Calculated properties

At the r2SCAN on r2SCAN+rVV10 geometries level, an In atom (bonded to 3 Cl, and to 3 Rh of the surface) of intact adsorbed InCl3 on bare Rh(111) (coverage 1.01 per nm²) (remark: at best metastable, as a reacted form is lower) shows a Bader charge of In (ground state) of 1.13 e, a Bader charge of In (with the core hole, counting its charge) of 1.17 e and an adsorbate's gain of Bader electrons with the core hole (which overstates the charge transfer) of 0.96.
At the PBEsol ΔSCF on r2SCAN+rVV10 geometries level, an O atom (bonded to 4 Cu of the surface) of adsorbed atomic O on clean (100) surface of copper (surface coverage 0.99 nm⁻²) (remark: not checked against measurements) shows a core-level O 1s binding-energy shift (relative to O bonded to 2 H in gaseous H2O, after adding the adsorbate-free surface's work function) of -5.63 eV.
According to RPBE, diffusion of Si along the Σ11 (113)[1-10] symmetric tilt GB in fcc Al (remark: the same calculation in r2SCAN missed its lab check) has an energy of the substitutional Si above the most stable state of Si there of 0.00 eV, an energy of the pair of substitutional Si and a vacancy on Al sites above the most stable state of Si there of 0.53 eV and an energy of the Si interstitial or interstitialcy above the most stable state of Si there of 0.90 eV.
At the r²SCAN level, the boron–vacancy complex (B_Si–V_O) in tetragonal HfSiO4 (I4_1/amd) (charge +1, atom: B with 3 O at 1.38 to 1.39 Å, part of the defect) shows a Bader charge of B (ground state) of 2.35 e.